RPBE on rescaled r²SCAN geometries (VASP) predicts that Ga on Ru's site at the intrinsic stacking fault on (111) in Ru in Fm-3m (relative to its site in the bulk) (remark: not checked against measurements; the reference site may not be converged) has a relative energy of the site with local hexagonal stacking at a distance of 1.1 Å from the middle of the fault of 0.394 eV, an E_seg (cubic stacking, 3.2 Å from the fault midplane) of 0.106 eV and an E_seg (cubic stacking, 5.4 Å from the fault midplane) of -0.070 eV.